Simulation summary

[PBEsol ΔSCF on r2SCAN+rVV10 geometries] α-cristobalite SiO2(101) with 4.9 single silanols per nm², N atom (in C7H13N2Zr; bonded to 2 C and Zr) of the adsorbed product of the step O-Zr(C5H5)(NMe2)2* + NH3 → O-Zr(C5H5)(NH2)(NMe2)* + HNMe2 (earlier: ZrCp(NMe2)3 binds at O-H and loses NMe2 as HNMe2), coverage 0.61 per nm² (remark: its lab check passed, but had no case like this; the product may have lower forms): N 1s binding energy (referenced to the vacuum level of the adsorbate-free surface, calibrated to one measured line) = 403.64 eV
[HSE06 ΔSCF on r2SCAN+rVV10 geometries] beta-Si3N4 (0001) (clean surface), surface N atom (bonded to 2 Si, and to B of the adsorbate; 0.3 Å below the adsorbate-free surface's top heavy atom) beside reacted BCl3 (split into BCl2 (on N and Si) and Cl (on Si)), coverage 0.67 per nm² (remark: its lab check passed, but had no case like this; the surface is metastable, as it has a lower form; other products may be lower): N 1s binding energy (referenced to the vacuum level of the adsorbate-free surface, calibrated to one measured line) = 403.86 eV, N 1s BE shift from the substrate signal = 1.20 eV
[RPBE ΔSCF on r2SCAN+rVV10 geometries] H/Ru(0001) (1 ML, fcc hollow), N atom (in C8H25N4Ti, which has no bond to the surface; bonded to 2 C and Ti; one of 3 alike) of reacted Ti(NMe2)4 (turned into C8H25N4Ti (with H from the slab, with no bond to the surface)), coverage 0.99 per nm² (remark: its lab check passed, but had no case like this; other products may be lower; the hole is probably overscreened in this small cell; a charge-transfer final state, so the main line may lie higher): binding energy of the N 1s photoemission line (zero at the Fermi level, calibrated using one measured line) = 399.02 eV
[r2SCAN ΔSCF on r2SCAN+rVV10 geometries] NH2/H-terminated Si(100)-(2×1) (one of each per dimer, all NH2 on the same side of the dimer row), surface N atom (bonded to 2 H, and to C of the adsorbate; donating an H bond to N; 0.9 Å above the adsorbate-free surface's top heavy atom) beside reacted CO (turned into CH2NO (with NH2 from the slab, on Si)), coverage 0.85 per nm² (remark: other products may be lower): N 1s binding energy (referenced to the vacuum level of the adsorbate-free surface, calibrated to one measured line) = 403.54 eV